Calculated properties

r²SCAN gives L21 Fe2MnGe a compression modulus of 134 GPa.

r²SCAN predicts that Y3Ir2 (R-3c) has a V/N of 25.9 Å³/atom.

r²SCAN gives Fr2TlGaF6 (#225) an n-type DOS effective mass of 5.8 m0, a Nc at 300 K of 3.5e+20 cm⁻³, a splitting between the lowest and second-lowest conduction bands of 0.55 eV, a mh of 1.4 m0, a DOS effective mass m*_DOS (holes) of 3.7 m0 and an effective DOS Nv (T = 300 K) of 1.8e+20 cm⁻³.

r2SCAN + SOC gives InCl4 (#12) a valence-band spin-splitting energy of 0.00 meV, a spin-splitting parameter α of the valence band of 0.00 eV Å, a SOC-induced conduction-band spin splitting of 0.00 meV and a conduction-band spin-splitting coefficient α of 0.00 eV Å.

r²SCAN predicts that Y3RhIr2 (P4/mmm) has an Ir local moment of 0.23 Bohr magnetons.

r²SCAN gives SrCuGe (#44) a ρλ figure of merit along the worst transport axis of 50.5 ×10⁻¹⁶ Ω m².

r2SCAN+rVV10 predicts that Pt2TeSe3 (#12) has an incompressibility K of 24.8 GPa.

r²SCAN gives CaTaRu2 (#123) a 11 component of the elastic stiffness tensor in Voigt notation of 303 GPa, a 12 component of the elastic stiffness tensor in Voigt notation of 99.7 GPa, a 13 component of the elastic stiffness tensor in Voigt notation of 71.7 GPa, a 33 component of the elastic stiffness tensor in Voigt notation of 192 GPa, a 44 component of the elastic stiffness tensor in Voigt notation of 60.0 GPa and a 66 component of the elastic stiffness tensor in Voigt notation of 69.6 GPa.

r²SCAN gives CaZrTiIr2 (#119) a ρλ figure of merit along the worst transport axis of 19.2 ×10⁻¹⁶ Ω m².

r²SCAN gives Ca5ScMg6 (#71) an imaginary part of the interband dielectric function at 0.5 eV of 47, an imaginary part of the interband dielectric function at 0.75 eV of 21, an imaginary part of the interband dielectric function at 1 eV of 16, an imaginary part of the interband dielectric function at 1.25 eV of 11, an imaginary part of the interband dielectric function at 1.5 eV of 12 and an imaginary part of the interband dielectric function at 2 eV of 9.5.

r2SCAN+U predicts that PaUTi2O8 (#1) has a theoretical smallest valence-to-conduction band separation at the same k-point of 0.76 eV and a theoretical E_gap with SO coupling of 0.63 eV.

r²SCAN predicts that HfZrIr6 (#123) has a compression modulus of 296 GPa.

r²SCAN predicts that K2CmF7 (#15) has a hole eff. mass (5° from bc-plane normal) of 11 m0 and a hole effective mass at 5° from the c axis of 37 m0.

r²SCAN gives La3Y2Ge3 (#193) a net magnetization of 0.13 T and a spin polarisation at the Fermi level of 16 %.

r2SCAN+rVV10 predicts that AgB2PO6 (#15) has a 11 component of the elastic stiffness tensor in Voigt notation of 42.6 GPa, a 12 component of the elastic stiffness tensor in Voigt notation of 29.9 GPa, a 13 component of the elastic stiffness tensor in Voigt notation of 19.9 GPa, a 22 component of the elastic stiffness tensor in Voigt notation of 92.8 GPa, a 23 component of the elastic stiffness tensor in Voigt notation of 49.0 GPa and a 33 component of the elastic stiffness tensor in Voigt notation of 159 GPa.

r2SCAN + SOC predicts that CaCuN (Cmcm) has a valence-band spin-splitting energy of 0.00 meV, a spin-splitting parameter α of the valence band of 0.00 eV Å, a SOC-induced conduction-band spin splitting of 0.00 meV and a conduction-band spin-splitting coefficient α of 0.00 eV Å.

r2SCAN+rVV10 gives WMo3Te4Se4 (P3m1) an in-plane (ab) hole effective mass of 0.93 m0.

r²SCAN gives Ru2Si (I4/mmm) (remark: metallic, and in good metals electrons carry most of the heat) a B/G of 1.83, a longitudinal sound velocity of 7.07 km/s, a shear-wave speed cs of 3.97 km/s, an average acoustic velocity of 4.42 km/s, a Debye temperature θD of 562 K and a minimum lattice thermal conductivity κ_min of 1.5 W/(m·K).

r²SCAN gives HfIrGa (Pnma) a formation enthalpy of -0.88 eV/atom.

r²SCAN predicts that Sc6CuAs2 (#189) has a shortest Sc–Cu distance of 2.66 angstrom and a shortest Sc–As distance of 2.82 angstrom.

r2SCAN+rVV10 predicts that CsNd2Ag3Te5 (#63) has a 44 component of the elastic stiffness tensor in Voigt notation of 20.2 GPa, a 55 component of the elastic stiffness tensor in Voigt notation of 18.7 GPa and a 66 component of the elastic stiffness tensor in Voigt notation of 18.2 GPa.

HSE06 gives BaYAgTe3 (#63) a theoretical electronic band gap of 1.36 eV.

r2SCAN+rVV10 predicts that Tl5Rh2Cl12 (#12) has a formation enthalpy of -1.02 eV/atom.

r²SCAN gives MgGaSn2 (#123) a shortest Ga–Sn distance of 3.16 angstrom and a shortest Mg–Sn distance of 3.16 angstrom.